Mg-doped monoclinic Hf0.5Zr0.5O2 (P21/c) with Mg on 9.38% of cation sites and charge-compensating vacancies on 4.69% of O sites, σ = 0, single SQS configuration, Zr15Hf14Mg3O61
functional: PBEsol
remark: not checked against measurements
one third of the trace of the optical dielectric tensor: 4.89

a free-standing (011) film of 8 cation layers cut from monoclinic (P21/c) Hf0.5Zr0.5O2, Hf and Zr in alternate planes, with 1 × (O replaced by NH) on each face per 38 Å² cell
functional: HSE06 on r2SCAN+rVV10 geometries
remark: not checked against measurements
E_surf (mean of both faces, relative to the crystal and free NH3 and H2O at 0 K): 1.96 J/m2
total energy referenced to the monoclinic (P21/c) bulk crystal and isolated NH3 and H2O at T = 0 K: 575.1 meV per cation
ΔE per O → NH substitution vs. the bare slab (NH3 in, H2O out, negative if favorable): 0.977 eV

amorphous 2:1:3 indium-gallium-zinc oxide, O atom (bonded to 1 In, 1 Ga and 1 Zn; 2.62 Å from the defect) at an O vacancy holding one H (charge -1; as H on metal; the missing O was bonded to 1 In, 2 Ga and 1 Zn; nearest metals Ga at 1.3 Å, In at 1.7 Å, Zn at 2.7 Å, Ga at 3.1 Å and Zn at 3.3 Å)
functional: r2SCAN
remark: such values missed their lab check; a learned potential made the glass; metals trap two of the electrons, and in HSE06 such forms are almost never as stable as charge +1
¹⁷O quadrupolar coupling constant C_Q: 4.64 MHz
η_Q: 0.24

wurtzite AlN alloyed with Lu at 50% of the cation sites, unstressed, one Al24Lu24N48 SQS, uniform polarity inversion across the flat-layer hexagonal state
functional: r2SCAN+rVV10
remark: this method missed its lab check; real films switch at far lower fields
forward intrinsic coercive field (maximum-slope estimate from the switching path): 12.9 MV/cm
homogeneous-switching coercive field from the path's steepest slope, backward: 11.9 MV/cm

gas-phase reaction MoCl5 + B(OH)(OSiH3)2 → Mo(OB(OSiH3)2)Cl4 + HCl, second reactant: a molecular model of boron's hydroxyl; surface modeled: silica
functional: transition-state theory with Eckart tunneling on PBE0-D3(BJ)//ωB97X-D3(BJ)
remark: not checked against measurements
log10 of the high-pressure-limit rate constant (cm³ molecule⁻¹ s⁻¹) at 100 °C: -19.0
log10 of the high-pressure-limit rate constant (cm³ molecule⁻¹ s⁻¹) at 200 °C: -18.4
log10 of the high-pressure-limit rate constant (cm³ molecule⁻¹ s⁻¹) at 300 °C: -18.0
log10 of the high-pressure-limit rate constant (cm³ molecule⁻¹ s⁻¹) at 400 °C: -17.7

low-density a-InGaZnO4 model with ρ = 5.24 g·cm⁻³, O atom (bonded to 1 In and 2 Ga; 2.61 Å from the defect) at an O vacancy holding one H (charge -1; as H on metal; the missing O was bonded to 1 In, 2 Ga and 1 Zn; nearest metals Zn at 1.6 Å, In at 2.0 Å, Ga at 2.3 Å, In at 3.2 Å and Ga at 3.4 Å)
functional: r2SCAN
remark: not checked against measurements; a learned potential made the glass; it may ionize in a larger cell; metals trap two of the electrons, and in HSE06 such forms are almost never as stable as charge +1; without the cell's charged background, about 0.2 eV higher per unit of positive charge; with the core hole its sign may differ
initial-state contribution to the O 1s binding energy shift from the average over O atoms in the defect-free film: 0.19 eV
initial-state chemical shift of the O 1s XPS binding energy from the same atom's defect-free value: 0.23 eV

tetragonal zirconia, Ir_Zr center, Δμ_i = 0 for all elements, relative to the elemental phases
functional: HSE06
remark: an unsure finite-size correction; a hybrid suits this metal reservoir poorly; not checked against measurements
charge-state +7 formation energy (E_F at the VB maximum): -0.05 eV

an isolated pair of neutral Al and Ru atoms, lowest electronic state found
functional: scalar-relativistic r2SCAN
HOMO level at 0.2 Å separation: -4.76 eV
HOMO level at 0.25 Å separation: -4.72 eV
HOMO level at 0.3 Å separation: -4.66 eV
HOMO level at 0.35 Å separation: -4.57 eV
HOMO level at 0.4 Å separation: -4.11 eV
HOMO level at 0.45 Å separation: -4.07 eV

alpha-quartz silica, Al_Si-H_i associate, net charge 0 e
functional: r2SCAN
remark: such values missed their lab check
initial-state Si 2p core-level binding-energy shift relative to the perfect crystal (single atom 3.9 Å from the defect center, lower value of the 2 inequivalent sites at that distance): 0.20 eV
initial-state Si 2p core-level binding energy shift relative to the pristine crystal for an atom 3.9 Å from the defect center (higher value of 2 inequivalent site types at that distance): 0.28 eV

methyl-terminated OSG (SiCOH) with Me/Si ≈ 0.67 (Si27C18O45H54 cell), reaction Si-CH3 + H2S → Si-SH + CH4 of one molecule with one Si-CH3 bond, single typical site: bond length 1.85 Å, Si under attack with 3 O and 1 C neighbors, departing C with 3 H and 1 Si neighbors and angles to the bond of 108°, 112° and 113°
functional: PBE0-D3(BJ) on r2SCAN+rVV10 geometries
remark: barely checked against measurements; the glass is a bond-switching model; probably about 0.2 eV too low, to judge by coupled cluster on molecules
saddle-point energy (isolated molecule + pristine glass taken as zero): 2.35 eV
activation energy relative to the molecule's lowest-energy state next to the bond: 2.67 eV

clean (110)-oriented RuAl surface, surface Ru atom (bonded to H, 6 Al and 4 Ru, and to C of the adsorbate; 0.2 Å above the adsorbate-free surface's top heavy atom; one of 2 alike) beside intact adsorbed (benzene)(1,3-cyclohexadiene)ruthenium, adsorption density 1.00 nm⁻²
functional: RPBE ΔSCF on r2SCAN+rVV10 geometries
remark: its lab check passed, but had no case like this; partly dissociated, with a bond stretched by over 18%; at best metastable, as a reacted form is lower
Ru 3d5/2 CLS relative to the substrate component: 0.25 eV

aqueous oxidation of the Si-Si bond of Si(SiH3)F2-SiH3 (a cluster model of silicon) by H2O2 with H3O⁺, 3 additional explicit water molecules, 1 M preassociated etchant, stepwise oxidation
functional: LC-ωPBE-D3(BJ)/SMD//B3LYP-D4
remark: this method missed its lab check
Gibbs energy of activation at 25 °C taken as the largest increase from the reactants or any preceding minimum: 93.8 kJ mol⁻¹
log₁₀(k_TST/s⁻¹) per bond (25 °C, [preassociated etchant] = 1 M): -3.6

gas-phase reaction Mo(MeCp)(CO)(NO) + B(OH)(OSiH3)2 → MoH(OB(OSiH3)2)(MeCp)(CO)(NO), second reactant: a molecular model of boron's hydroxyl; surface modeled: silica
functional: ωB97X-D3(BJ)
molar activation entropy from infinitely separated reactants along the singlet reaction path at 1 bar and 298 K: -191.5 J/(mol K)
zero-point energy of the singlet transition state relative to the separated reactants: -9.0 kJ mol⁻¹

the gas-phase dissociative ionization e⁻ + GaH(OMe)2 → Ga(OMe)2 + H⁺ + 2 e⁻
functional: PBE0-D3(BJ)//ωB97X-D3(BJ)
remark: not checked against measurements
thermochemical threshold at 0 K: 16.87 eV

wurtzite GaN alloyed with Sc at 8.33% of the cation sites, (0001) film, +2% biaxial strain, one Ga44Sc4N48 SQS
functional: r2SCAN+rVV10
effective number of nearest neighbors of Ga: 4.0
average length of bonds to Ga: 1.967 angstrom
effective number of nearest neighbors of Sc: 4.0
average length of bonds to Sc: 2.084 angstrom
effective number of nearest neighbors of N: 4.0
average length of bonds to N: 1.974 angstrom

gas-phase dissociative electron attachment e⁻ + WCl5(NHMe) → WCl5 + NHMe⁻
functional: ωB97M-V//ωB97X-D3(BJ)
remark: not checked against measurements
thermochemical threshold at 0 K: 1.65 eV

gas-phase dissociative ionization e⁻ + SiCl2(OSiMe3) → SiCl(OSiMe3)⁺ + Cl + 2 e⁻
functional: ωB97M-V//ωB97X-D3(BJ)
remark: not checked against measurements
thermochemical threshold at 0 K: 11.40 eV

an antiparallel bilayer of PtS2 on GaS in AbbA BaC stacking, sites lettered from the bottom, anions in capitals, strained to a common lattice
functional: LDA
remark: not checked against measurements
computed band gap: 1.40 eV

Bi_6 cluster adsorbed on bare tetragonal W2N(001) adopting the β-Mo2N structure, most favorable adsorption geometry found, cluster unreacted with the surface
functional: RPBE
remark: the same calculation in r2SCAN+rVV10 missed its lab check; a larger cell may hold a lower, longer shape; the surface is metastable, as it has a lower form
energy gain per atom on clustering of isolated adatoms (positive if clustering is favorable): -0.47 eV
detachment energy of one atom to an isolated adatom: -0.35 eV
E_b = (E_slab + n E_atom − E_cluster/slab)/n: 3.30 eV
energy cost of dividing into two surface-bound clusters with 3 and 3 atoms: 0.47 eV

gaseous TiCpCl⁻, quartet, anion of: chloro(cyclopentadienyl)titanium
functional: B2GP-PLYP-D3(BJ)//ωB97X-D3(BJ)
remark: the doublet is spin-contaminated, so the true gap may differ much; a ground state's spin is unsure
ΔE_el(quartet → doublet): 0.50 eV

one Na atom on free-standing graphene with a trivacancy
functional: HSE06+rVV10 on r2SCAN+rVV10 geometries
remark: the same calculation in r2SCAN+rVV10 missed its lab check
binding strength at the deepest site, measured from the isolated atom (positive if bound): 2.44 eV
saddle-point energy for permeation relative to the free atom: -0.49 eV
energy at the most stable site relative to an adatom on the pristine sheet: -1.64 eV
energy change from an adatom on the pristine sheet to the transition state for crossing the sheet: 0.30 eV

chlorine-terminated silicon (100)-(2×1) with singly capped dimer atoms and 6.8 × 10¹⁴ cm⁻² of fluorine in place of chlorine, recoil ejection of SiF from the surface, 1.18 nm² cell, 0 K, one simulation of a 8.553 eV kick along the outward normal to the whole SiF unit, which is anchored by 3 Si-Si bonds and whose Si sits 1.51 Å below the top atom
functional: r2SCAN molecular dynamics
increase in potential energy at t = 101.88 fs: 6.49 eV
increase in potential energy at t = 124.66 fs: 6.69 eV

O-vacancy defect near the SiO2–4H-SiC(1-100) interface, d = 1.2 Å from interface 2 into a-SiO2, local coordination 2 × Si
functional: HSE06
remark: one site in one model; the defect moves or rebonds away from this site
spin-only total magnetic moment of the supercell, charge state -2: 0.00 Bohr magnetons
d_min(Si–Si) across the vacancy, q = -2: 2.49 angstrom

reaction cyclo[CCHCHCHCH]* → CHCHCHCHC* on Si-terminated tetragonal MoSi2(112)
functional: harmonic transition-state theory on RPBE//rev-vdW-DF2
remark: the surface itself rearranges; the barrier may be too low, as DFT didn't follow the whole path
300 °C reverse rate constant, log10(k/s⁻¹): 5.6

hydroxylated (-111)-oriented monoclinic HfO2 surface with 2.3 × 10¹⁴ terminal and 2.3 × 10¹⁴ bridging OH per cm², band of the rock of CH3 bonded to Si (the highest in wavenumber of 3 such; 3 modes per cell) at the reacting site after the step O-H* + SiMe3(NMe2) → O-SiMe3* + HNMe2, computational cell 1.3 nm² in area
functional: PBEsol
remark: such values missed their lab check in r2SCAN+rVV10; the product may have lower forms
intensity-weighted average harmonic wavenumber: 818 cm⁻¹

Mo in Im-3m, step along [001] on the (110) surface, unreconstructed, one layer high, from the vicinal (750) surface with terraces 13.3 Å wide, for the Mo atom with 11 neighbours within 3.25 Å
functional: PBEsol
displacement u_⊥ from the bulk lattice site (normal to the vicinal plane, positive outwards): -0.01 angstrom
average relative bond-length change Δd/d_bulk: -0.3 %
centre of gravity of the occupied d states referenced to the Fermi energy: -2.29 eV

non-crystalline Ta2O5, one He atom, energetically preferred site in one glass model, centered 2.55 Å from the nearest atom of the unperturbed network, closest approach He–O at 2.59 Å, guest at rest
functional: r2SCAN+rVV10
remark: a learned potential made the glass
net Bader charge of the helium atom: -0.02 e
maximum displacement d_max of any glass atom: 0.06 angstrom
deformation energy of the glass: 0.01 eV

gas-phase ligand exchange RuCp2 + Al(CH3)3 → Ru(CH3)Cp + Al(CH3)2Cp
functional: collision-limit rate theory on ωB97M-V//ωB97X-D3(BJ)
remark: not checked against measurements; no saddle was found, and the real rate may be far lower; one step's saddle wasn't found in DFT
log10 k_∞ at 100 °C (upper limit, k_∞ in cm³ molecule⁻¹ s⁻¹): -48.7
log10 k_∞ at 200 °C (upper limit, k_∞ in cm³ molecule⁻¹ s⁻¹): -39.8
log10 k_∞ at 300 °C (upper limit, k_∞ in cm³ molecule⁻¹ s⁻¹): -34.0
log10 k_∞ at 400 °C (upper limit, k_∞ in cm³ molecule⁻¹ s⁻¹): -29.9

the reactant complex of the gas-phase abstraction Ni(acac)2 + H → Ni(CH3C(O)CHC(CH2)O)(acac) + H2, quartet; acac: acetylacetonate
functional: ωB97M-V//ωB97X-D3(BJ)
remark: not checked against measurements; a ground state's spin is unsure
enthalpy relative to the separated reactants at 298 K: 0.5 kJ mol⁻¹

Rh adatom on freestanding perfect graphene, biaxially stretched by 2%
functional: RPBE on r2SCAN+rVV10 geometries
remark: the same calculation in r2SCAN+rVV10 missed its lab check
binding strength at the deepest site, measured from the isolated atom (positive if bound): 1.11 eV
saddle-point energy for permeation relative to the free atom: 7.15 eV

Ir(C2H4)(CO)3 adsorbed on the Al/Ir-terminated IrAl(110) surface
functional: r2SCAN+rVV10//rev-vdW-DF2
remark: the same calculation in rev-vdW-DF2 missed its lab check
ΔE_f [Ir(s), CH4(g), H2O(g), H2(g) reference]: 5.79 eV

adsorbed Al(CH3)2Cl on Cu(111)
functional: r2SCAN+rVV10//rev-vdW-DF2
remark: the same calculation in rev-vdW-DF2 missed its lab check
adsorption energy E_ads (negative = bound): -1.36 eV
ΔE_f [Al(s), CH4(g), HCl(g), H2(g) reference]: -1.14 eV